Computed values

- adsorbed AlHI2 on θ-CuAl2(101) with mixed Al/Cu termination: RPBE//rev-vdW-DF2 (remark: the same calculation in rev-vdW-DF2 missed its lab check on binding energies) harmonic Gibbs free energy of adsorption at 10 Pa and 200 °C 0.42 eV, harmonic Gibbs free energy of adsorption at 10 Pa and 300 °C 0.68 eV, harmonic Gibbs free energy of adsorption at 10 Pa and 400 °C 0.93 eV
- SiI3N(C(CH3)(NCH3))(CH3) adsorbed on Co/Si-terminated CoSi2(110): rev-vdW-DF2 (remark: this method missed its lab check on binding energies; a lower, chelated state may have been missed; some starts fell apart, so it may be short-lived) harmonic Gibbs free energy of adsorption at 10 Pa and 200 °C 0.69 eV, harmonic Gibbs free energy of adsorption at 10 Pa and 300 °C 1.04 eV, harmonic Gibbs free energy of adsorption at 10 Pa and 400 °C 1.39 eV
- AlFI2 adsorbed on Al-terminated Ni2Al3(10-11): rev-vdW-DF2 (remark: this method missed its lab check on binding energies) harmonic Gibbs free energy of adsorption at 10 Pa and 200 °C -1.45 eV, harmonic Gibbs free energy of adsorption at 10 Pa and 300 °C -1.19 eV, harmonic Gibbs free energy of adsorption at 10 Pa and 400 °C -0.93 eV
- Al/Ru-terminated RuAl(110) with adsorbed CH3Cl: rev-vdW-DF2 (remark: this method missed its lab check on binding energies) harmonic Gibbs free energy of adsorption at 10 Pa and 200 °C 0.41 eV, harmonic Gibbs free energy of adsorption at 10 Pa and 300 °C 0.62 eV, harmonic Gibbs free energy of adsorption at 10 Pa and 400 °C 0.83 eV
- atomic I adsorbed on Si-terminated Mo5Si3(110): RPBE//rev-vdW-DF2 (remark: the same calculation in rev-vdW-DF2 missed its lab check on binding energies) harmonic Gibbs free energy of adsorption at 10 Pa and 200 °C -1.46 eV, harmonic Gibbs free energy of adsorption at 10 Pa and 300 °C -1.25 eV, harmonic Gibbs free energy of adsorption at 10 Pa and 400 °C -1.05 eV
- AlH2(N(CH3)2) adsorbed on Al-terminated NiAl(100): r²SCAN+rVV10//rev-vdW-DF2 (remark: the same calculation in rev-vdW-DF2 missed its lab check on binding energies) harmonic Gibbs free energy of adsorption at 10 Pa and 200 °C -1.99 eV, harmonic Gibbs free energy of adsorption at 10 Pa and 300 °C -1.69 eV, harmonic Gibbs free energy of adsorption at 10 Pa and 400 °C -1.40 eV
- CH2NCCH adsorbed on Al/Cu-terminated η2-CuAl(001) (axes b < c < a): rev-vdW-DF2 (remark: this method missed its lab check on binding energies) harmonic Gibbs free energy of adsorption at 10 Pa and 200 °C -2.03 eV, harmonic Gibbs free energy of adsorption at 10 Pa and 300 °C -1.73 eV, harmonic Gibbs free energy of adsorption at 10 Pa and 400 °C -1.44 eV
- atomic Cl adsorbate/Rh(100) system: optB88-vdW//rev-vdW-DF2 (remark: the same calculation in rev-vdW-DF2 missed its lab check on binding energies) harmonic Gibbs free energy of adsorption at 10 Pa and 200 °C -2.75 eV, harmonic Gibbs free energy of adsorption at 10 Pa and 300 °C -2.55 eV, harmonic Gibbs free energy of adsorption at 10 Pa and 400 °C -2.34 eV
- CH3C(CH2)OH on Ir(100): rev-vdW-DF2 (remark: this method missed its lab check on binding energies) harmonic Gibbs free energy of adsorption at 10 Pa and 200 °C -0.44 eV, harmonic Gibbs free energy of adsorption at 10 Pa and 300 °C -0.16 eV, harmonic Gibbs free energy of adsorption at 10 Pa and 400 °C 0.12 eV
- SiF2(CH3)2 on Pt(111): rev-vdW-DF2 (remark: this method missed its lab check on binding energies) harmonic Gibbs free energy of adsorption at 10 Pa and 200 °C 0.74 eV, harmonic Gibbs free energy of adsorption at 10 Pa and 300 °C 0.97 eV, harmonic Gibbs free energy of adsorption at 10 Pa and 400 °C 1.19 eV
- Ti(CH3CH(CH3)O)4 adsorbed on Si/Ti-terminated C54-TiSi2(131) (axes a < b < c): rev-vdW-DF2 (remark: this method missed its lab check on binding energies) harmonic Gibbs free energy of adsorption at 10 Pa and 200 °C -1.99 eV, harmonic Gibbs free energy of adsorption at 10 Pa and 300 °C -1.64 eV, harmonic Gibbs free energy of adsorption at 10 Pa and 400 °C -1.29 eV
- CH3I adsorbate on D0₂₃-type ZrAl3(110), Al termination: r²SCAN+rVV10//rev-vdW-DF2 (remark: the same calculation in rev-vdW-DF2 missed its lab check on binding energies) harmonic Gibbs free energy of adsorption at 10 Pa and 200 °C 0.57 eV, harmonic Gibbs free energy of adsorption at 10 Pa and 300 °C 0.78 eV, harmonic Gibbs free energy of adsorption at 10 Pa and 400 °C 0.99 eV
- Hf(CH3)2Cp2 adsorbed on Si-terminated HfSi(210) (axes b < c < a): optB88-vdW//rev-vdW-DF2 (remark: the same calculation in rev-vdW-DF2 missed its lab check on binding energies) harmonic Gibbs free energy of adsorption at 10 Pa and 200 °C 0.05 eV, harmonic Gibbs free energy of adsorption at 10 Pa and 300 °C 0.33 eV, harmonic Gibbs free energy of adsorption at 10 Pa and 400 °C 0.62 eV
- Si/Ti-terminated Ti5Si3(0001) with adsorbed CH2CHCCH: RPBE//rev-vdW-DF2 (remark: the same calculation in rev-vdW-DF2 missed its lab check on binding energies; the program warned about an electronic state) harmonic Gibbs free energy of adsorption at 10 Pa and 200 °C -1.95 eV, harmonic Gibbs free energy of adsorption at 10 Pa and 300 °C -1.65 eV, harmonic Gibbs free energy of adsorption at 10 Pa and 400 °C -1.35 eV
- Mo(C6H6)2 adsorbed on Mo/N-terminated β-Mo2N(001): rev-vdW-DF2 (remark: this method missed its lab check on binding energies; an adsorbed state has a lower form, perhaps behind a barrier) harmonic Gibbs free energy of adsorption at 10 Pa and 300 °C -0.17 eV, harmonic Gibbs free energy of adsorption at 10 Pa and 400 °C 0.10 eV